## CsVOBrCl3 [P1], -2% (100) biaxial strain
r2SCAN results
cell length a: 5.553 Å
unit-cell edge length b: 6.171 Å
unit cell dimension c: 6.898 Å
mass density: 3.201 g/cm³
mean distance to the closest neighbouring atom: 2.265 Å
shortest bond length from Cl to its first coordination sphere: 2.249 Å

## Ba3Au2Zn2As4 [P-3m1], +1.5% uniaxial strain along [1-100]
BEEF-vdW results
frequency of the lowest Γ-point optical mode (negative values denote imaginary frequencies): 32.42 1/cm